DFT results

We ran r2SCAN+rVV10 on the band of the antisymmetric Si-N stretch of N bonded to three Si (mixed with the skeletal bend at Si bonded to four N; the lower in wavenumber of 2 such; one mode per cell) at the reacting site after the step SiMe3(NMe2) → SiMe3* + NMe2* on clean (0001) surface of the β polymorph of Si3N4 (1.5 nm² supercell) (remark: not checked against measurements; the product may have lower forms) and found that its infrared intensity (per cell, field normal to the surface) is 76 km/mol.
We ran r2SCAN+rVV10 on the band of the skeletal bend at CH bonded to two C and Hf (mixed with the bend of CH bonded to two C and Hf; the highest in wavenumber of 3 such; 2 modes per cell) at the reacting site after the step Si-H* + Hf(MeCp)2Me(OMe) → Si-Hf(MeCp)2(OMe)* + CH4 on 2×1-reconstructed (100) face of silicon with one hydrogen atom chemisorbed on every dimer atom (1.2 nm² supercell) (remark: not checked against measurements; the product may have lower forms) and found that its infrared intensity (per cell, field normal to the surface) is 4.2 km/mol.
We ran DFT (PBEsol) on the band of the Si-O stretch of OH bonded to Hf and Si (one mode per cell) at the reacting site after the step Hf-O-H* + GaMe3 → Hf-O-GaMe2* + CH4 (earlier: HfCl4 binds at O-H and loses Cl as HCl, then H2O replaces the grafted group's Cl with OH, releasing HCl (three times)) on hydroxylated α-cristobalite SiO2(101) (single silanols, 4.9 OH/nm²) (1.6 nm² supercell) (remark: not checked against measurements; the product may have lower forms) and found that its infrared intensity (per cell, field normal to the surface) is 28 km/mol.
When the band of the wag of H bonded to Ru and Si (2 modes per cell) at the reacting site before the step SiH2Cl* → SiH2* + Cl* (earlier: SiH2Cl2 dissociates at its bond to Cl) on uncovered (0001) face of ruthenium (1.0 nm² supercell) is calculated with DFT (PBEsol) (remark: not checked against measurements; two H had left the Si atom beforehand, which the equation doesn't show), the infrared intensity (per cell, field normal to the surface) is 0.1 km/mol.